First-principles data

When tantalum niobium vanadium phosphide (TaNbV2P4) [Cm] is calculated with DFT-PBEsol, the enthalpy of formation is -0.96 eV per atom.

When a neutral S vacancy in Zn2SSe [R3m] (28-atom cell, from the pure elements) is calculated with MACE-MPA-0+D3(BJ) (machine-learned potential), the formation enthalpy is 3.97 eV.

When FeCo2Ni4 intermetallic [R-3m] is calculated with MACE-MPA-0 (machine-learned potential), the volume per atom is 11.1 Å3/atom.

When the In5PAs4 (11-20) surface [R3m] (d_slab = 4.3 Å) is calculated with DFT-PBEsol, the valence band maximum below the vacuum level is 5.16 eV.

We ran PBEsol+D3(BJ) on SnGeO4 [P2] (remark: doubtful: it includes the strain energy of another functional's geometry) and found that its enthalpy of formation is -1.56 eV per atom.

We ran HSEsol on a (100)-oriented surface of indium gallium arsenide (InGa2As3) [Imm2] (d_slab = 4.1 Å) and found that its calculated lowest direct bandgap is 2.336 eV.

We ran DFT-PBE on Ti3CN2 [P-3m1] and found that its second-order elastic constant C33 is 503.6 GPa, its second-order elastic constant C44 is 200.0 GPa, its ν_VRH is 0.209, its aggregate compressional wave velocity V_P is 10.03 km s⁻¹, its transverse sound velocity v_t of the polycrystalline aggregate is 6.082 km s⁻¹ and its Debye temperature from elastic constants is 935.5 K.

When a neutral N vacancy (site 2 of 3) in Sc6In2GaN9 [P-31m] (36-atom cell, from the pure elements) is calculated with PET-OMat-S+D3(BJ) (machine-learned potential), the formation enthalpy is 4.22 eV.

We ran HSE06@PBE on indium gallium telluride (InGaTe5) [I-4] and found that its calculated bandgap is 1.28 eV.

We ran DFT-PBE on a (110)-oriented surface of FePd3 intermetallic [Pmmm] (d_slab = 6.7 Å) and found that its magnetic moment is 1.05 μB per atom.

When Ta4C3P [Pm-3m] is calculated with DFT-r2SCAN (remark: doubtful: it includes the strain energy of another functional's geometry), the mixing enthalpy with respect to Fm-3m TaC and Fm-3m TaP is 280.5 meV atom⁻¹.

When ZrVMnOs intermetallic [F-43m] is calculated with DFT-PBE, the cell parameter a is 6.200 Å, the density is 10.80 g/cm³, the mean distance to the closest neighbouring atom is 2.684 Å and the separation of the closest pair of atoms is 2.684 Å.

We ran DFT-PBEsol on a W-on-vanadium substitution in beryllium tantalum vanadium boride (Be2TaVB2) [P-6m2] (1/4 substitution) and found that its cell parameter a is 3.205 Å, its c lattice constant is 6.210 Å, its mean dopant-site bond length (CN = 12) is 2.379 Å and its relative change in mean atomic volume is 1.094 %.

When the neutral Mo vacancy in YNbMo4 intermetallic [F-43m] (supercell of 24 atoms) is calculated with DFT-PBEsol, the mean outward relaxation of the nearest neighbours around the defect is -0.063 Å and the largest displacement of a host atom is 0.159 Å.

We ran DFT-r2SCAN on a neutral O interstitial defect in lanthanum palladium antimonide (LaPd2Sb2) [P4/nmm] (supercell of 30 atoms) and found that its largest displacement of a host atom is 0.430 Å.

We ran AM05 on the rhombohedral indium oxide (0001) surface (d_slab = 9.8 Å) and found that its calculated bandgap is 1.48 eV. Experiment gives bulk In2O3 (corundum type, R-3c) a band gap of 3.0 eV (approximate).